Calculations on Al diffusion within the Σ5 symmetric tilt grain boundary with (210) boundary plane and [001] tilt axis in fcc Cu with r²SCAN (remark: this method missed its lab check) yield a segregation energy referenced to the solute's lowest-energy site in bulk Cu (negative values favor segregation) of -0.16 eV.